an O vacancy with added S near the interface of amorphous SiO2 on amorphous InGaZnO4 (model 2), 0.4 Å into the amorphous SiO2 from interface 1 / HISS (remark: one site in one model; shallow levels aren't counted; includes a wider rearrangement of the stack) / q(EF = E_VBM), a-InGaZnO4: 3 e / stable charge state with the Fermi level at the conduction band minimum of a-InGaZnO4: 0.00 e
O vacancy whose neighbors include 2 N in place of 2 O, near the interface of a-Al2O3 on a-InGaZnO4, 1.5 Å into the amorphous InGaZnO4 from interface 1 / r²SCAN (remark: one site in one model; shallow levels aren't counted) / q(EF = E_VBM), a-InGaZnO4: 3 e / stable charge state with the Fermi level at the conduction band minimum of a-InGaZnO4: 0.00 e